Computed values

Within PBEsol+DMFT, orthorhombic RhPtCuAl3 (space group Pmm2) is found to have a theoretical band gap of 0.0 eV.